With r2SCAN+rVV10 with HSE06 band edges, we obtain for GeTe(111) [Fm-3m] on Sb2TeSe2(0001) [R3m] a valence band offset Ev(GeTe) − Ev(Sb2TeSe2) of 0.850 eV and a conduction band offset Ec(GeTe) − Ec(Sb2TeSe2) of 0.627 eV. With r2SCAN+rVV10 with HSE06 band edges, we obtain for MgAl2O4(100) [Fd-3m] on BaCu2O2(001) [I41/amd], lattice match 2 a valence band offset Ev(MgAl2O4) − Ev(BaCu2O2) of -2.68 eV and a conduction band offset Ec(MgAl2O4) − Ec(BaCu2O2) of 2.00 eV. Calculations on Imm2 SrSi6N8(010) on R-3m NaHoS2(10-11) with r2SCAN+rVV10 with HSE06 band edges (remark: 4f levels left out) yield a valence band offset Ev(SrSi6N8) − Ev(NaHoS2) of -0.138 eV and a conduction band offset Ec(SrSi6N8) − Ec(NaHoS2) of 1.19 eV. Calculations on Ta2O5(100) [C2/c] on MoS2(0001) [R3m] with r2SCAN+rVV10 with HSE06 band edges yield a valence band offset Ev(Ta2O5) − Ev(MoS2) of -3.02 eV and a conduction band offset Ec(Ta2O5) − Ec(MoS2) of 0.258 eV. Calculations on AgAlSe2(101) [I-42d] on Ba2ZnN2(110) [I4/mmm] with r2SCAN+rVV10 with HSE06 band edges yield a valence band offset Ev(AgAlSe2) − Ev(Ba2ZnN2) of -0.326 eV and a conduction band offset Ec(AgAlSe2) − Ec(Ba2ZnN2) of 0.802 eV. With r2SCAN+rVV10 with HSE06 band edges, we obtain for SrO(100) [Fm-3m] on Bi2Te2Se(0001) [R-3m] a valence band offset Ev(SrO) − Ev(Bi2Te2Se) of -0.0120 eV and a conduction band offset Ec(SrO) − Ec(Bi2Te2Se) of 4.47 eV. With r2SCAN+rVV10 with HSE06 band edges, we obtain for CdSe(110) [F-43m] on SrBi2O4(100) [C2/m], lattice match 2 a valence band offset Ev(CdSe) − Ev(SrBi2O4) of 0.404 eV and a conduction band offset Ec(CdSe) − Ec(SrBi2O4) of -1.74 eV. With r2SCAN+rVV10 with HSE06 band edges, we obtain for CdS(10-10) [P63mc] on PbSb2O6(10-11) [P-31m] a valence band offset Ev(CdS) − Ev(PbSb2O6) of 0.743 eV and a conduction band offset Ec(CdS) − Ec(PbSb2O6) of -0.280 eV. Calculations on Rb2HgO2(001) [I4/mmm] on NaBr(100) [Fm-3m] with r2SCAN+rVV10 with HSE06 band edges yield a valence band offset Ev(Rb2HgO2) − Ev(NaBr) of 1.39 eV and a conduction band offset Ec(Rb2HgO2) − Ec(NaBr) of -0.554 eV. With r2SCAN+rVV10 with HSE06 band edges, we obtain for Ba2ZrO4(110) [I4/mmm] on MgF2(110) [P42/mnm], lattice match 3 a valence band offset Ev(Ba2ZrO4) − Ev(MgF2) of 4.46 eV and a conduction band offset Ec(Ba2ZrO4) − Ec(MgF2) of -0.562 eV. With r2SCAN+rVV10 with HSE06 band edges, we obtain for Ba2ZrS4(001) [I4/mmm] on Si(100) [Fd-3m] a valence band offset Ev(Ba2ZrS4) − Ev(Si) of -1.60 eV and a conduction band offset Ec(Ba2ZrS4) − Ec(Si) of -1.35 eV. Calculations on MoS2(0001) [P63/mmc] on LaSF(001) [P4/nmm] with r2SCAN+rVV10 with HSE06 band edges yield a valence band offset Ev(MoS2) − Ev(LaSF) of 1.10 eV and a conduction band offset Ec(MoS2) − Ec(LaSF) of 0.196 eV. With r2SCAN+rVV10 with HSE06 band edges, we obtain for Fm-3m Ar(111) on P63mc ZnO(0001)B, fit 3 a valence band offset Ev(Ar) − Ev(ZnO) of -5.23 eV and a conduction band offset Ec(Ar) − Ec(ZnO) of 2.66 eV. With r2SCAN+rVV10 with HSE06 band edges, we obtain for LiAlSi(110) [F-43m] on MgTe2(110) [Pa-3] a valence band offset Ev(LiAlSi) − Ev(MgTe2) of 1.32 eV and a conduction band offset Ec(LiAlSi) − Ec(MgTe2) of 0.0395 eV. Calculations on RbTmS2(0001) [R-3m] on InN(10-10) [P63mc] with r2SCAN+rVV10 with HSE06 band edges (remark: 4f levels left out) yield a valence band offset Ev(RbTmS2) − Ev(InN) of 1.01 eV and a conduction band offset Ec(RbTmS2) − Ec(InN) of 3.51 eV. Calculations on LaP(100) [Fm-3m] on AgAlSe2(101) [I-42d] with r2SCAN+rVV10 with HSE06 band edges yield a valence band offset Ev(LaP) − Ev(AgAlSe2) of 0.625 eV and a conduction band offset Ec(LaP) − Ec(AgAlSe2) of -1.61 eV.